Q: What does RPBE give for atomic O adsorbed on θ-TaN(0001), with a full layer of NH in the places of the next N (1.12 adsorbates per nm²) (remark: an idealized termination; a bond of the surface opens)?
A: The min. d(O–Ta), adsorbate O to surface Ta is 1.75 Å.